shorted MIM capacitor with a wurtzite Al0.67Sc0.33N(0001) dielectric and Mo(110) electrodes, 8 cation planes thick, ordered alloy with zigzag chains of the rarer cation, bcc Mo strained to fit the film, abrupt single-domain model, polarized from bottom to top, with one N moved from the film's outermost layer into the electrode at the bottom interface, one per 83 Å², neutral cell, planes counted from the interface that the polarization points away from by r²SCAN+rVV10 (remark: not checked against measurements) => defect-induced band shift in cation layer 7 with respect to the Fermi level 0.00 eV, defect-induced band shift in cation layer 8 with respect to the Fermi level 0.00 eV
w-AlN, complex of a substitutional Hf impurity at the Al site and a substitutional Ge impurity at the Al site, charge -2, atom: Ge with 3 N at 2.01 to 2.14 Å and 1 Hf at 2.47 Å, part of the defect by PBEsol ΔSCF on r²SCAN geometries (remark: such values missed their lab check) => Ge 2p binding energy minus that of germanium substituting for aluminum in charge state +1 -3.55 eV